DFT results

InGaZnO4 (amorphous, quench rate = 3 K/ps), H atom (neighbours Zn at 1.70 Å (which has 4 O), Zn at 1.83 Å (5 O); nearest O at 2.48 and 2.57 Å) at interstitial H (charge 0; as H on metal; nearest metals Zn at 1.7 Å, Zn at 1.8 Å, Ga at 2.9 Å, Zn at 3.4 Å and Zn at 3.5 Å) by HSE06 on r2SCAN geometries (remark: a learned potential made the glass; this form is never the stable one in HSE06) => N_s↑ − N_s↓ in the atom's PAW sphere 0.205 electrons